HfWMo2N4 (P3m1, No. 156), at p = 10 GPa
functional: MS2
electronic DOS in a window of about ±0.2 eV centered on the Fermi energy: 0.338 states/eV per atom

BaAg2As2 (I4/mmm, No. 139), under uniaxial strain of +1.5% in the [100] direction
functional: SCAN
electronic DOS in a window of about ±0.2 eV centered on the Fermi energy: 0.345 states/eV per atom

Sn2TiNbO6 (P4/mmm, No. 123)
functional: DFT-LDA
electronic DOS in a window of about ±0.2 eV centered on the Fermi energy: 0.280 states/eV per atom

TaV3C4 (P-6m2), on the lattice of TaNb3C4
functional: rSCAN
electronic DOS in a window of about ±0.2 eV centered on the Fermi energy: 0.712 states/eV per atom

RhAgCu4 (Cm, No. 8)
functional: DFT (PBEsol)
electronic DOS in a window of about ±0.2 eV centered on the Fermi energy: 0.478 states/eV per atom

RhCo3 (P21/m)
functional: DFT-LDA
electronic DOS in a window of about ±0.2 eV centered on the Fermi energy: 1.332 states/eV per atom
spin polarisation of the electronic states near the Fermi level: 5.43 %
maximum spin magnetic moment on a single atom: 1.509 Bohr magnetons

In2Cu (I4/mmm, No. 139)
functional: DFT (PBEsol)
electronic DOS in a window of about ±0.2 eV centered on the Fermi energy: 0.391 states/eV per atom

W6Ag (Fmmm, No. 69), (100) in-plane biaxial strain of -1.6%
functional: r2SCAN+rVV10
electronic DOS in a window of about ±0.2 eV centered on the Fermi energy: 0.461 states/eV per atom

LiGaSSe (P-3m1)
functional: PBE+D3(BJ)
remark: doubtful: the cell's symmetry or starting geometry may have kept it from a lower structure
electronic DOS in a window of about ±0.2 eV centered on the Fermi energy: 0.852 states/eV per atom

PtNiGeSi (Pmn2_1, No. 31)
functional: DFT (PBE)
electronic DOS in a window of about ±0.2 eV centered on the Fermi energy: 0.306 states/eV per atom

TlPb3 (Fm-3m)
functional: DFT (PBE)
electronic DOS in a window of about ±0.2 eV centered on the Fermi energy: 0.615 states/eV per atom

Zr3Al (Pm-3n, No. 223)
functional: DFT (PBEsol)
electronic DOS in a window of about ±0.2 eV centered on the Fermi energy: 1.134 states/eV per atom
modulus of rigidity (Hill average): 49.72 GPa
E_Hill: 128.9 GPa
second-order elastic constant C11: 189.6 GPa
second-order elastic constant C12: 63.66 GPa
second-order elastic constant C44: 42.43 GPa
observed: Zr3Al (L1_2, Pm-3m): Young's modulus 135 GPa

PbSiGe2 (Pmm2), +1.6% uniaxial strain along [100], other dimensions held
functional: TPSS
electronic DOS in a window of about ±0.2 eV centered on the Fermi energy: 0.071 states/eV per atom

Cu3Au-type Pt3Zn, in the unit cell of Pt3Ag
functional: DFT (PBE)
electronic DOS in a window of about ±0.2 eV centered on the Fermi energy: 0.979 states/eV per atom

In4NAs3 (Amm2, No. 38)
functional: DFT (r2SCAN)
electronic DOS in a window of about ±0.2 eV centered on the Fermi energy: 0.132 states/eV per atom

PtSeS (P-3m1)
functional: vdW-DF-C09
remark: doubtful
electronic DOS in a window of about ±0.2 eV centered on the Fermi energy: 0.168 states/eV per atom